DFT results

Calculations on Pb7S2Se5 (C2/m) with r2SCAN yield an a-axis lattice constant of 7.495 Å, a b of 4.326 Å and a c-axis length of 24.85 Å.
Calculations on the (010) surface plane of ScBi2AlO6 (P2_1/c) (thickness t = 8.4 Å) with HISS yield a calculated band gap of 3.6 eV.
With HSE06, we obtain for substitutional tin on the silicon site (site 3 of 3) in ordered PdGe0.25Si0.75 (Pm) (1-in-12 replacement) an electronic density of states near the Fermi level (within about 0.4 eV) of 0.226 states/eV per atom.
With r²SCAN+SOC, we obtain for the (110) surface of MgZnGa (C2/m) (11.1 Å film) (remark: doubtful: it includes the strain energy of another functional's geometry) a specific surface energy of 1.0 J/m2.
With LDA, we obtain for the (100) surface plane of HfIrGe (Pnma) (thickness t = 12.9 Å) a work function φ of 3.7 eV.
Calculations on the (110) surface plane of chalcopyrite zinc tin nitride (thickness t = 10.0 Å) with r²SCAN+SOC yield an IP of 5.5 eV.
With r²SCAN+D3(BJ), we obtain for substitutional aluminum on the germanium site in V4GeSiN2 (P-6m2) (1-in-4 replacement) an electronic density of states near the Fermi level (within about 0.4 eV) of 0.734 states/eV per atom.
Calculations on substitutional lithium on the aluminum site (site 1 of 3) in orthorhombic MnAl6 (1-in-24 replacement) with r²SCAN+rVV10 yield a substitutional energy of 0.7 eV.
With HSE06, we obtain for the (101) surface plane of ZrTiSn (P4/nmm) (thickness t = 10.6 Å) (remark: doubtful: it includes the strain energy of another functional's geometry) a specific surface energy of 2.1 J/m2.
With BEEF-vdW, we obtain for Au2As4OF23 (P1) an electronic density of states near the Fermi level (within about 0.4 eV) of 0.101 states/eV per atom.
With r2SCAN, we obtain for the (001) surface plane of TiTa (P4/nmm) (thickness t = 6.4 Å) an average nearest-neighbor distance ⟨d_NN⟩ of 2.782 Å, a separation of the film's two opposite outermost atomic planes of 4.622 Å and a separation of the closest pair of atoms of 2.782 Å.
Calculations on the (10-10) surface of CrGe (P6/mmm) (18.6 Å film) with HSE06 yield a calculated band gap of 0.0 eV.